Ti [P6/mmm] (+1% uniaxial strain along [1-100]) was studied in LDA, where its D(E) averaged from about 0.2 eV below to about 0.2 eV above E_F equals 0.985 states/eV per atom, its ⟨v_F⟩ equals 2.376 10⁵ m/s, its ΔE vs. the undeformed cell equals 0.543 meV/atom and its uniaxial tensile stress (negative in compression) equals 1.510 GPa. rocksalt barium monoselenide [Fm-3m] (biaxially strained by +0.75% in the (001) plane) was studied in MS2, where its ΔE vs. the undeformed cell equals 1.164 meV/atom and its mean in-plane stress (negative in compression) equals 0.706 GPa.